Simulation summary

Os–In$_2$AsP(001) interface by r²SCAN -> interfacial energy σ 1.51 J/m²
K–AlP(110) interface by r²SCAN -> interfacial energy σ 0.380 J/m²
PtSi–BeTe(110) interface by r²SCAN -> interfacial energy σ 1.09 J/m²
PtSi–AlSb(001) interface by r²SCAN -> interfacial energy σ 0.278 J/m²
TiGe$_2$–InAs(110) interface by r²SCAN -> interfacial energy σ 1.04 J/m²
ScSi–CdSe(0001) interface by r²SCAN -> interfacial energy σ -1.39 J/m²
CaSi–InAs(110) interface by r²SCAN -> interfacial energy σ -0.836 J/m²
TaSi$_2$–ZnS(110) interface by r²SCAN -> interfacial energy σ 1.45 J/m²
Tb–AlAs(001) interface by r²SCAN -> interfacial energy σ -2.03 J/m²
HfN–SiGe(110) interface by r²SCAN -> interfacial energy σ 1.37 J/m²
Ti–ZnTe(001) interface by r²SCAN -> interfacial energy σ 0.163 J/m²
HfSi–ZnS(001) interface by r²SCAN -> interfacial energy σ -0.225 J/m²
Zr$_5$Si$_3$–BP(110) interface by r²SCAN -> interfacial energy σ 1.19 J/m²
Cd on SiGe(110) by r²SCAN -> interfacial energy σ 0.732 J/m²
HfC on GaP(110) by r²SCAN -> interfacial energy σ 1.07 J/m²
CoSi–In$_2$AsP(110) interface by r²SCAN -> interfacial energy σ 1.67 J/m²
Al on Cd2SeTe(001) by r²SCAN -> interfacial energy σ 0.670 J/m²
TiN–Si(110) interface by r²SCAN -> interfacial energy σ 1.94 J/m²
PdCoO$_2$–GaAs(001) interface by r²SCAN -> interfacial energy σ -1.75 J/m²
C$_{49}$-TiSi$_2$–GaAs(110) interface by r²SCAN -> interfacial energy σ 1.21 J/m²
Ti$_5$Si$_3$–ZnS(001) interface by r²SCAN -> interfacial energy σ 0.275 J/m²
NiGe–In$_2$AsP(001) interface by r²SCAN -> interfacial energy σ 1.00 J/m²
TiGe2 on InP(110) by r²SCAN -> interfacial energy σ 0.733 J/m²
Pb–InGaAs$_2$(110) interface by r²SCAN -> interfacial energy σ 0.509 J/m²